Calculated properties

* Ni6GaSn [P4/mmm]: r2SCAN 3d-projected local density of states at the Fermi level per eV per nickel atom 0.45, 4s-projected local density of states at the Fermi level per eV per gallium atom 0.069, 4p-projected local density of states at the Fermi level per eV per gallium atom 0.13, 5s-projected local density of states at the Fermi level per eV per tin atom 0.11, 5p-projected local density of states at the Fermi level per eV per tin atom 0.15
* monoclinic Sc₃PtSi₃ [C2/m, monoclinic]: r2SCAN 3d-projected local density of states at the Fermi level per eV per scandium atom 0.61, 5d-projected local density of states at the Fermi level per eV per platinum atom 0.20, 3p-projected local density of states at the Fermi level per eV per silicon atom 0.19
* cubic TiNbVSn [F4̄3m, cubic]: r2SCAN 3d-projected local density of states at the Fermi level per eV per titanium atom 0.20, 4d-projected local density of states at the Fermi level per eV per niobium atom 0.033, 3d-projected local density of states at the Fermi level per eV per vanadium atom 0.037, 5s-projected local density of states at the Fermi level per eV per tin atom 0.003, 5p-projected local density of states at the Fermi level per eV per tin atom 0.011
* V5Ga2Ge [I4/mcm]: r2SCAN 3d-projected local density of states at the Fermi level per eV per vanadium atom 0.45, 4s-projected local density of states at the Fermi level per eV per gallium atom 0.005, 4p-projected local density of states at the Fermi level per eV per gallium atom 0.092, 4s-projected local density of states at the Fermi level per eV per germanium atom 0.004, 4p-projected local density of states at the Fermi level per eV per germanium atom 0.074
* tetragonal CaCoB [P4/nmm, tetragonal]: r2SCAN+rVV10 3d-projected local density of states at the Fermi level per eV per calcium atom 0.16, 3d-projected local density of states at the Fermi level per eV per cobalt atom 0.18, 2p-projected local density of states at the Fermi level per eV per boron atom 0.11
* monoclinic Ti₆RhPt₅ [C2/m, monoclinic]: r2SCAN 3d-projected local density of states at the Fermi level per eV per titanium atom 0.86, 4d-projected local density of states at the Fermi level per eV per rhodium atom 0.31, 5d-projected local density of states at the Fermi level per eV per platinum atom 0.19
* orthorhombic SrNi₃Ir₂ [Cmcm, orthorhombic]: r2SCAN 4d-projected local density of states at the Fermi level per eV per strontium atom 0.16, 3d-projected local density of states at the Fermi level per eV per nickel atom 0.88, 5d-projected local density of states at the Fermi level per eV per iridium atom 1.08
* Sc3Fe2Si4 [C2/m]: r2SCAN 3d-projected local density of states at the Fermi level per eV per scandium atom 0.48, 3d-projected local density of states at the Fermi level per eV per iron atom 0.71, 3p-projected local density of states at the Fermi level per eV per silicon atom 0.13
* tetragonal CoPd₂Al₃ [P4/mmm, tetragonal]: r2SCAN 3d-projected local density of states at the Fermi level per eV per cobalt atom 0.46, 4d-projected local density of states at the Fermi level per eV per palladium atom 0.22, 3p-projected local density of states at the Fermi level per eV per aluminum atom 0.24
* LaIrGe3 [I4mm]: r2SCAN 5d-projected local density of states at the Fermi level per eV per lanthanum atom 0.21, 4f-projected local density of states at the Fermi level per eV per lanthanum atom 0.095, 5d-projected local density of states at the Fermi level per eV per iridium atom 0.29, 4s-projected local density of states at the Fermi level per eV per germanium atom 0.037, 4p-projected local density of states at the Fermi level per eV per germanium atom 0.20
* orthorhombic Sc₃SbP [Pmmn, orthorhombic]: r2SCAN 3d-projected local density of states at the Fermi level per eV per scandium atom 0.81, 5s-projected local density of states at the Fermi level per eV per antimony atom 0.002, 5p-projected local density of states at the Fermi level per eV per antimony atom 0.051, 3p-projected local density of states at the Fermi level per eV per phosphorus atom 0.050
* tetragonal SmRu₄B₄ [I4₁/acd, tetragonal]: r2SCAN 5d-projected local density of states at the Fermi level per eV per samarium atom 0.50, 4d-projected local density of states at the Fermi level per eV per ruthenium atom 1.26, 2p-projected local density of states at the Fermi level per eV per boron atom 0.22
* tetragonal LaNiP₂ [I4̄m2, tetragonal]: r2SCAN 5d-projected local density of states at the Fermi level per eV per lanthanum atom 0.33, 4f-projected local density of states at the Fermi level per eV per lanthanum atom 0.084, 3d-projected local density of states at the Fermi level per eV per nickel atom 0.48, 3p-projected local density of states at the Fermi level per eV per phosphorus atom 0.32
* tetragonal FeIrPd [P4/nmm, tetragonal]: r2SCAN 3d-projected local density of states at the Fermi level per eV per iron atom 0.64, 5d-projected local density of states at the Fermi level per eV per iridium atom 0.84, 4d-projected local density of states at the Fermi level per eV per palladium atom 0.46
* Li2Mg2RhPdZn2 [P-4m2]: r2SCAN 4d-projected local density of states at the Fermi level per eV per rhodium atom 0.46, 4d-projected local density of states at the Fermi level per eV per palladium atom 0.12, 3d-projected local density of states at the Fermi level per eV per zinc atom 0.008
* hexagonal V₄GeC₂P [P6̄m2, hexagonal]: r2SCAN 3d-projected local density of states at the Fermi level per eV per vanadium atom 1.15, 4s-projected local density of states at the Fermi level per eV per germanium atom 0.047, 4p-projected local density of states at the Fermi level per eV per germanium atom 0.27, 2p-projected local density of states at the Fermi level per eV per carbon atom 0.085, 3p-projected local density of states at the Fermi level per eV per phosphorus atom 0.12